P4/mmm NbIr(101) on Fd-3m Mg2GeO4(111); r2SCAN+rVV10 with HSE06 band edges (remark: this method failed a lab check: a barrier's change between two metals on one substrate); φBn: 0.277 eV; φBp: 4.97 eV